Calculated properties

indium monoarsenide (InAs) (No. 216), held under 8 GPa hydrostatic compression | DFT (r2SCAN) | lattice constant a 5.893 Å; vs experimental value: InAs (F-43m) at ambient pressure: a = 6.06 Å (300 K)
NiF2(110), reaction Ni* + 2 F* + pyridine(g) → Ni vacancy + NiF2(py)(g) (py = pyridine) at a top Ni atom (originally bonded to 5 F), periodic surface cell, 1.20 nm² in area | r2SCAN+rVV10 (remark: not checked against measurements) | overall reaction energy per atom removed 4.10 eV
the gas-phase abstraction Ir(EtCp)(CO)2 + OH → Ir(cyclo[C(CHCH3)CHCHCHCH])(CO)2 + H2O | PW6B95-D3(BJ)//ωB97X-D3(BJ) (remark: the same calculation in ωB97M-V missed its lab check on transition metals' reaction enthalpies) | reaction enthalpy at 298 K -126.5 kJ/mol
Ta(NtBu)(NEt2)3 adsorbed on bare β-Si3N4(0001), coverage 0.67 per nm², intact | RPBE-D3//r2SCAN+rVV10 (remark: not checked against measurements; the surface is metastable, as it has a lower form) | adsorption energy (negative if bound) -3.58 eV
wurtzite AlN with 2.08% of the anions replaced by As, Al48N47As supercell, zero stress | r2SCAN+rVV10 (remark: not checked against measurements) | lattice constant a 3.122 Å | lattice constant c 5.003 Å
fluorinated α-Al2O3(0001), with 10.2 F per nm², ligand transfer F* + BCl3 → Cl* + BFCl2, which hands Cl to a top Al atom (originally bonded to 2 O and 2 F; already with 2 Cl in place of as many F), 1.37 nm² cell | ωB97M-V//r2SCAN+rVV10 (remark: not checked against measurements; the starting surface has a lower form) | adsorption energy before reaction (negative if bound) -0.53 eV
outward diffusion of Cl at the Al-terminated Al3Ta(110) surface, 1.4 Cl atoms/nm², from its most stable site 2.15 to 5 Å deep to that on the surface | rev-vdW-DF2 (remark: not checked against measurements; metastable, as a structure with a displaced host atom lies over 1 eV lower; the saddle leads to a state with a displaced host atom; not the effective barrier, as the route passes a lower minimum that would trap the atom) | energy of the saddle point relative to the starting site (without zero-point energy) 0.10 eV
amorphous In-Ga-Zn-O (In:Ga:Zn = 5:1:3), O atom (bonded to 1 In, 1 Ga and 2 Zn; 3.17 Å from the defect) at an O vacancy holding one H (charge -1; as H on metal; the missing O was bonded to 2 In and 2 Zn; nearest metals Zn at 1.7 Å, Zn at 2.0 Å, In at 2.3 Å, In at 2.4 Å and Ga at 3.5 Å) | HSE06 on r2SCAN geometries (remark: such values missed their lab check; a learned potential made the glass; it may ionize in a larger cell; metals trap two of the electrons, and in HSE06 such forms are almost never as stable as charge +1) | quadrupole coupling C_Q of ¹⁷O -2.36 MHz
thermal ALD of Ru on Ru(10-15) from Ru(chd)(CO)3, then O2, then H2, doses: 10 Pa for 2 s then 100 Pa for 10 s then 100 Pa for 10 s, with 5 s purges, chd: 1,3-cyclohexadiene | a mean-field microkinetic model on RPBE//rev-vdW-DF2 (worse than guessing on published processes) (remark: this model missed its lab check; every site acts as a step edge in the model; the precursor already loosens a ligand as it lands; the model has no sink for the precursor's carbon, so any that stays limits growth; saturation is unsure, as dense layers rebuild the surface; etching; that may be false, as this functional puts deposition too far uphill; the outcome rests on a by-product's vapour pressure, which is very unsure; etching may be this functional's error) | net Ru growth per cycle (400 °C) -20000 atoms/nm²
B3-type BeO with Mg at 41.7% cation-site occupancy, σ = 0, single SQS configuration, Be28Mg20O48 | r2SCAN+rVV10 (remark: not checked against measurements) | energy relative to the wurtzite phase 36.7 meV per formula unit
indium gallium zinc oxide (InGaZnO4) (No. 10), osmium substituting for gallium, Ga and Zn ordered in rows, charge 0, spin 3/2, about Cs symmetry, nucleus: O with 2 Zn at 1.96 Å, 1 Ga at 2.00 Å and 1 Os at 2.22 Å, 2.22 Å from the atom with the most spin | r2SCAN on HSE06 geometries (remark: in a test radical the isotropic part was over 25% off the all-electron value) | isotropic ¹⁷O hyperfine coupling a -42.1 MHz | axial ¹⁷O hyperfine coupling b (A∥ = a + 2b) -4.79 MHz
wolfram (W) (No. 229), ordered alloy formed by replacing 1 out of every 16 W atoms with Ta, W15Ta cell in Pm-3m, no net charge, uniaxial-stress tension in [100], other stress components zero | RPBE | true tensile stress (at 1% tensile strain) 3.90 GPa | true tensile stress (at 2.5% tensile strain) 9.20 GPa | true tensile stress (at 5% tensile strain) 16.4 GPa | true tensile stress (at 7.5% tensile strain) 21.9 GPa | true tensile stress (at 10% tensile strain) 25.5 GPa | true tensile stress (at 12.5% tensile strain) 27.0 GPa
decomposition of SiHCl3* to SiCl3* + H* over silicon-terminated Mo3Si(110) with preadsorbed bromine (7.4 atoms/nm²), slab area 1.35 × 10⁻¹⁴ cm² per cell | harmonic transition-state theory on RPBE//rev-vdW-DF2 (remark: the layer rearranges into a higher form than its reference, and a lower one may exist; DFT didn't follow the whole path; may be too fast, as any rise to the separated fragments isn't counted; the reactant is unbound in this method, so this means little) | log10 of the forward rate constant in s⁻¹ (200 °C) -14.5 | log10 of the forward rate constant in s⁻¹ (300 °C) -10.0 | log10 of the forward rate constant in s⁻¹ (400 °C) -6.8
reaction Ir(hfac)(CO)2* + O* → Ir(CO)2* + CF3C(O)2CHC(CF3)O* on Ir(211) precovered with 5.5 O per nm², 1.82 nm² cell, hfac: hexafluoroacetylacetonate | r2SCAN+rVV10//rev-vdW-DF2 (remark: the same calculation in rev-vdW-DF2 missed its lab check on clean surfaces' barriers; the layer rearranges into a higher form than its reference, and a lower one may exist; the barrier may be too high, as the path starts above the reactants' lowest state; the search may have missed a lower arrangement of the layer; the barrier may be too low, as DFT didn't follow the whole path; DFT didn't follow the whole path) | activation barrier from the separately adsorbed reactants 1.36 eV
amorphous In-Ga-Zn-O (In:Ga:Zn = 1:4:1), O atom (neighbours Ga at 1.85 Å (which has 4 O), Ga at 1.92 Å (4 O), Ga at 2.06 Å (4 O); 2.32 Å from the defect) at an O vacancy holding one H (charge +1; as H on metal; the missing O was bonded to 3 Ga and 1 Zn; nearest metals Ga at 1.8 Å, Ga at 2.0 Å, Ga at 2.4 Å, Zn at 2.6 Å and Ga at 3.6 Å) | HSE06 on r2SCAN geometries (remark: such values missed their lab check; a learned potential made the glass) | quadrupole coupling C_Q of ¹⁷O 6.38 MHz | field-gradient asymmetry η 0.62
amorphous In-Zn oxide (In:Zn = 1:1), O atom (neighbours Zn at 1.86 Å (which has 3 O), In at 2.06 Å (5 O), In at 2.22 Å (6 O); 3.01 Å from the defect) at an O vacancy with one H 2.7 Å away (charge 0; as H on metal; the missing O was bonded to 2 In and 1 Zn; the metals nearest to the vacant site are In at 1.7 Å, Zn at 2.1 Å, In at 2.2 Å, In at 3.1 Å and Zn at 3.7 Å) | HSE06 on r2SCAN geometries (remark: not checked against measurements; a learned potential made the glass; this form is never the stable one in HSE06) | isotropic ¹⁷O hyperfine coupling -12.0 MHz | principal ¹⁷O hyperfine value (smallest in size) -6.6 MHz | principal ¹⁷O hyperfine value (middle in size) -6.8 MHz | principal ¹⁷O hyperfine value (largest in size) -22.6 MHz
gaseous Ru(OH)F4 | ωB97M-V//ωB97X-D3(BJ) | ground-state spin multiplicity 4
atomic H adsorbed as a layer on the Si-terminated (021) face of ZrSi2, axes c < a < b, 9.8 H atoms/nm² | BEEF-vdW on rescaled rev-vdW-DF2 geometries (remark: the same calculation in rev-vdW-DF2 missed its lab check on pure metals) | mean adsorption energy per H atom (H taken from gaseous ½ H2, negative if exothermic) -0.08 eV
wurtzite gallium mononitride, nitrogen-arsenic pair (N_{i}–As_{N}), spin magnetic moments of 1 and 0 μB in charge states +2 and +1, respectively | hybrid DFT (HSE06) (remark: it has rearranged away from the named sites; one charge is never the lowest (negative U); the pair isn't bound at some charges; such values missed their lab check) | emission width at 0 K (electron capture at charge +2) 0.42 eV | emission width at 0 K (hole capture at charge +1) 0.38 eV
Ru/Si-terminated CsCl-type RuSi(110) precovered with 12.3 O per nm², with SiH3SiH2SiH2 adsorbed, slab area 0.97 × 10⁻¹⁴ cm² per cell | rev-vdW-DF2 (remark: this method missed its lab check on clean surfaces; the surface itself rearranges; the layer rearranges into a lower form than its reference; the search may have missed a lower arrangement of the layer; may include a further rebuilding of the surface) | formation energy (against SiH4(g) and H2(g)) -0.22 eV
non-crystalline In-Zn oxide of metal composition In:Zn = 1:5, In atom (bonded to 6 O at 2.12 to 2.44 Å), defect-free, melt-quenched sample 5 | LAK on r2SCAN geometries (remark: such values missed their lab check, which had only other elements; a learned potential made the glass) | quadrupole coupling C_Q of ¹¹⁵In -152 MHz
fluorinated β-Ga2O3 (010) surface with an F coverage of 11.6 nm⁻², top Ga atom (originally bonded to 3 F and 2 O) carrying 3 NH2 (the surface has 3 F fewer), periodic surface cell, 1.37 nm² in area | r2SCAN+rVV10 (remark: a state may be metastable; the surface is metastable, as it has a lower form) | Bader charge of the Ga atom 1.87 e | total Bader charge of the ligands -1.44 e | outward displacement of the Ga atom 0.11 Å | length of the Ga atom's shortest bond to the surface 1.88 Å | number of the Ga atom's remaining bonds to the surface 2
free-standing ZrO2 slab (parent phase: polar orthorhombic Pca21, orientation: (001), cation layers: 6), 1 Hf_Zr per 1×2 surface cell (53 Å²) in cation layer 1 from the P− surface, 2 × (OH⁻ on P+, H⁺ on P−) adsorbed per cell, polar axis ∥ [001] | PBEsol on r2SCAN+rVV10 geometries (remark: the same calculation in r2SCAN+rVV10 missed its lab check) | segregation energy from the film's middle (negative if favorable) 0.030 eV per Hf
tantalum heminitride (Ta2N) (No. 162), yttrium substituting for tantalum | PBEsol on r2SCAN geometries (remark: not checked against measurements) | solution energy (against bulk Y and bulk Ta) 0.51 eV